Crystal & Symmetry & System & Method & Remark & Result \\
\hline
a-InGaZnO (In:Ga:Zn = 2:3:1) & - & Ga atom (bonded to 4 O; 3.48 Å from the defect) at an O vacancy (charge 0; the missing O was bonded to 1 In and 2 Ga; nearest metals Ga at 1.6 Å, Ga at 1.6 Å, In at 2.3 Å, Ga at 3.5 Å and Ga at 3.8 Å) & r²SCAN & not checked against measurements; a learned potential made the glass; with the core hole its sign may differ & initial-state contribution to the Ga 1s binding energy shift from the average over Ga atoms in the defect-free film 0.06 eV; initial-state ΔBE(Ga 1s) vs. the same atom without the defect -0.06 eV \\
Zn adatom on Ru(10-10) & - & - & GGA-PBEsol & - & closest Ru separation at the energetically most favourable adsorption site 2.57 Å; adatom height at the lowest-energy site, relative to the outermost atom of the clean surface 1.49 Å; Bader partial charge at the energetically preferred site 0.22 e; absolute Hirshfeld spin moment of the adatom at its most stable site 0.00 Bohr magnetons \\
amorphous Ga-Zn mixed oxide with a molar Ga-to-Zn ratio of 5:1 & - & Zn atom (neighbours O at 1.97, 1.98, 1.99, 2.20 and 2.33 Å; nearest metal Ga at 2.90 Å; 4.15 Å from the defect) at an O vacancy with one H 2.5 Å away (charge 0; as H on metal; the missing O was bonded to 2 Ga and 1 Zn; the metals nearest to the vacant site are Ga at 1.7 Å, Ga at 1.8 Å, Zn at 2.4 Å, Ga at 2.9 Å and Ga at 3.1 Å) & HSE06 on r²SCAN geometries & a learned potential made the glass; this form is never the stable one in HSE06 & N_s↑ − N_s↓ in the atom's PAW sphere 0.002 electrons; p component of the local spin magnetization in the PAW sphere 0.002 electrons; local d spin magnetization in the PAW sphere 0.001 electrons \\
gaseous SbH2(OiPr) & - & name: dihydrido(isopropoxo)antimony & binary-encounter-Bethe (BEB) theory on Hartree-Fock orbitals with an ωB97M-V threshold & this method missed its lab check & peak total electron-impact ionisation cross-section 14.6 Å² \\
an In vacancy near the interface of Al2O3 on cation-terminated In0.5Ga0.5As(001) & - & 6.4 Å into the In0.5Ga0.5As from interface 2, the lower cation-terminated (001) face of In0.5Ga0.5As against Al2O3, at a site bonded to 4 As & HISS & one site in one model; the same calculation in HSE06 missed its lab check & U_eff (q = -2) 0.50 eV \\
aqueous [Ru(C4H3O6)(OH)(H2O)2] & - & octahedral, triplet, ligand bound by 1 alcohol O and 2 carboxyl O, protonated at alcohol O; ligand, in any protonation state: L-tartrate & B3LYP-D4/C-PCM with no outer waters & - & bond distance d(O–H) for the H with the most positive atomic charge 0.974 Å; zero-point energy correction 382.5 kJ/mol; Ru coordination number 6 \\
α-cristobalite SiO2(101) with 4.9 single silanols per nm² & - & reaction O-WF5* + H2 → O-WHF4* + HF (co-reactant's ligand exchange; following O-H* + WF6 → O-WF5* + HF; the grafted W is bonded to one O of the surface), 1.63 nm² cell & r²SCAN+rVV10 & - & d(H–F) at the TS (bond formed) 1.11 Å; d(W–H) at the TS (bond formed) 1.85 Å; R(H-H) in the transition-state geometry, bond broken 1.04 Å; transition-state interatomic distance of the W–F bond broken in the reaction 2.29 Å; lower bound on the magnitude of the imaginary frequency at the transition state 419 cm⁻¹ \\
4H-SiC & P63mc & Si on C's site next to interstitial F, 4H polytype, charge 0, spin 1/2, on the hexagonal site of C, about Cs symmetry, nucleus: C with 4 Si at 1.86 to 1.90 Å, 3.17 Å from the atom with the most spin & r²SCAN on HSE06 geometries & this charge is never the stable one & ∫(ρ↑ − ρ↓) dV over the atom's Voronoi cell 0.060 electrons \\
adsorbed Zn(C2H5)2 on Mo(110) with preadsorbed Br at 5.3 atoms/nm² & - & 1.12 nm² cell & r²SCAN+rVV10//rev-vdW-DF2 & the same calculation in rev-vdW-DF2 missed its lab check on clean surfaces; the layer rearranges into a higher form than its reference, and a lower one may exist & adsorption energy E_ads (negative = bound) -1.48 eV \\
reaction Ni(EtCp)2(g) → Ni(s) + 2 cyclo[C(CHCH3)CHCHCHCH](g) + H2(g) & - & - & RPBE//rev-vdW-DF2 & this method missed its lab check, putting depositions too far uphill & electronic energy of reaction 1.06 eV; Gibbs free energy change at 200 °C for gaseous reactants and products each at 1 bar -0.63 eV; Gibbs free energy change at 300 °C for gaseous reactants and products each at 1 bar -0.93 eV; Gibbs free energy change at 400 °C for gaseous reactants and products each at 1 bar -1.22 eV \\
Si & Fd-3m, no. 227 & interstitial Cu at the Frank partial of vacancy type, Burgers vector 1/3⟨111⟩, line along ⟨110⟩, fault plane (111), core structure: 5/7 ring, with every atom fourfold, one defect per 15.4 Å of line & r²SCAN & this method missed its lab check & binding energy to the dislocation (positive = attractive) at a Fermi level 0.15 eV above the VBM 0.52 eV; binding energy to the dislocation (positive = attractive) at a Fermi level 0.54 eV above the VBM 0.71 eV \\
bond-breaking step that turns adsorbed CH3NH2 into adsorbed CH2NH2 plus hydrogen adatom on Si/Ti-terminated Ti5Si3(0001) & - & - & harmonic transition-state theory on optB88-vdW//rev-vdW-DF2 & the same calculation in rev-vdW-DF2 missed its lab check on barriers; the program warned about an electronic state & log10 of the forward rate constant in s⁻¹ at 200 °C 7.5; log10 of the forward rate constant in s⁻¹ at 300 °C 8.4; log10 of the forward rate constant in s⁻¹ at 400 °C 9.0; log10(k_rev/s⁻¹) at 300 °C, per site at unit coverages -6.3; log10 of the reactive sticking coefficient at 300 °C 0.0 \\
La on Al's site near the interface of amorphous Al2O3 on amorphous InGaZnO4 & - & 0.7 Å into the amorphous InGaZnO4 from interface 2, at a site bonded to 4 O & HISS & one site in one model; shallow levels aren't counted; includes a wider rearrangement of the stack & stable charge state across the a-InGaZnO4 band gap 0.00 e \\
aqueous [Rh(NH3)(H2O)5]³⁺ & - & octahedral, singlet & ωB97M-V/SMD//B3LYP-D4 with no outer waters & - & IAO charge on Rh 1.40 e; intrinsic atomic orbital charge on the ammonia ligand 0.40 e; mean IAO partial charge on the H₂O ligands 0.24 e; q_IAO(most positive H) 0.457 e \\
β-Si3N4 & - & Hf_Si–Al_Si pair, charge 0, spin 1/2, about Cs symmetry, nucleus: Al with 4 N at 1.79 to 1.86 Å, part of the defect, 1.86 Å from the atom with the most spin & DD-PBE0 on HSE06 geometries & the isotropic part lacks core polarization & ²⁷Al isotropic hyperfine coupling constant -20.4 MHz; ²⁷Al anisotropic hyperfine constant b (A∥ = a + 2b) 0.62 MHz \\
wurtzite GaN & P63mc & Li on Ga's site next to Sc on Ga's site, net spin 1 μB at charge -1 and 0 μB at charge -2 & HSE06 + one-dimensional multiphonon theory & other routes probably dominate; depends on where the coupling is taken; such values missed their lab check badly, and real capture can be far faster & direct non-radiative multiphonon capture cross-section for electrons at 300 K, defect initially in charge state -1 1.3e-23 cm²; direct non-radiative multiphonon capture cross-section for electrons at 450 K, defect initially in charge state -1 1.6e-22 cm²; direct multiphonon electron capture coefficient at 300 K for the defect in charge state -1 3.5e-16 cm³/s; apparent activation energy for thermally activated electron capture, from σ_n(T) near 300 K, capture at charge -1 0.15 eV \\